| Compound | Space group | Case | Functional | Lattice parameter along the a axis [angstrom] | c-axis length [angstrom] | Mass density [g/cm³] | Mean nearest-neighbour (NN) spacing [angstrom] | Smallest first-neighbour distance of selenium [angstrom] | Maximum distance from Se to its first-shell neighbors [angstrom] |
|---|---|---|---|---|---|---|---|---|---|
| rhombohedral ordered HgS0.2Se0.8 | R3m | uniaxial strain ε = -1% along [0001] | PBEsol | 4.322 | 52.28 | 7.956 | 2.623 | 2.648 | 2.664 |